Calculated properties

PbTi₂O₅ (space group C2), in the BaTi₂O₅ lattice / MACE-MPA-0 (machine-learned potential) (remark: without LO-TO splitting) / top zone-centre optical mode 788 cm-1
SrAg₂Se₂ (space group P3̄m1) / LDA (remark: without LO-TO splitting) / top zone-centre optical mode 178 cm-1
CsPdO₆Br (space group P312) / PBEsol+DMFT / theoretical E_gap 2.6 eV
TmBi₂Se₄Br (space group P4/mmm) / MACE-MPA-0 (machine-learned potential) / formation energy per atom -0.8 eV/atom